alpha-copper gallium oxide
functional: SevenNet-0 (machine-learned potential)
heat of formation: -1.36 eV/atom